Calculated properties

Compound; Space group; Case; Theory; Calculated VBM–CBM gap [eV]; measured
cesium hexafluorozirconate; Fm-3m; -; HSE06; 9.28; -
Cs2PbCrCl6; C2/c; -; r2SCAN+U+rVV10; 0.88; -
PbTa2S3; P-6m2; -; r2SCAN; 0.00; -
In3CrTe5; P3m1; -; r2SCAN+rVV10; 0.18; -
CsK2Cd3P3; P63/mcm; -; HSE06; 0.97; -
boron nitride; R3m; -; HSE06; 6.92; BN (hexagonal, P63/mmc): band gap = 6.4 eV (approximate)
SnReF8; P4/mmm; -; r2SCAN+rVV10; 1.47; -
SrCaCu2P2; Pnnm; -; HSE06; 0.61; -
Ca2SeBr2; P-3m1; -; HSE06; 4.24; -
TcO(SO4); C2/c; -; HSE06; 2.05; -
LiTiAu2Sn2; P-4m2; no spin; r2SCAN; 0.00; -
niobium tetrabromide; C2/m; -; HSE06; 1.83; -